Computed values

At the r²SCAN level, the (111) surface of L12 InNi₃ (InNi3-terminated, with InNi3 beneath) shows an isotropic surface stress f (tensile positive) of 2.2 N/m.
According to r²SCAN, the (0001) surface of ScZr2N3 [P-3m1] (ending in half a plane of Sc over N) has an isotropic surface stress f (tensile positive) of -0.8 N/m.